Calculated properties

At the PET-OMat-S (machine-learned potential) level, Ni2Al3 [P-3m1] (lattice parameters set to Rh2Al3 values) shows a bulk modulus K of 73 GPa.
According to HSE06, MgAg2MoSe4 [I-4] (remark: not the ground state) has a bulk modulus K of 48 GPa.
According to MACE-MPA-0 (machine-learned potential), Y2NiAl4Si2 [I4/mmm] has a bulk modulus K of 93 GPa.
Experiment gives Ar (Fm-3m) a bulk modulus of 2.83 GPa (solid). At the PET-OMat-S+D3(BJ) (machine-learned potential) level, fcc Ar [Fm-3m] shows a bulk modulus K of 3 GPa.
At the N12 level, KBaBi [P-62m] shows a bulk modulus K of 19 GPa.
At the r2SCAN level, La4Al3 [R-3] shows a bulk modulus K of 46 GPa.
At the PET-OMAD-S (machine-learned potential) level, ScHfBi [I4/mmm] shows a bulk modulus K of 80 GPa.
At the MACE-MPA-0 (machine-learned potential) level, CrMo3C2N2 [P3m1] shows a bulk modulus K of 399 GPa.